Computed values

formula; case; method; remark; result
an O vacancy with added 2 H near the interface of amorphous Al2O3 on amorphous SiO2; 0.5 Å into the amorphous SiO2 from interface 1; TASK; "one site in one model; the same calculation in HSE06 missed its lab check"; (0/-2) charge transition level above the a-Al2O3 VBM 4.53 eV
N on O's site near the interface of amorphous Al2O3 on amorphous InGaZnO4; 0.6 Å into the amorphous InGaZnO4 from interface 2, at a site bonded to 1 Al + 1 Ga + 1 In; HSE06; "one site in one model; a metastable level; the glass itself may hold the carrier; includes a wider rearrangement of the stack; not converged with the cell's size; an unsure charge correction; this method missed its lab check"; "(+2/+1) charge transition level above the a-Al2O3 VBM 0.65 eV; thermodynamic transition level (+2/+1), energy below the conduction band minimum of amorphous Al2O3 4.79 eV"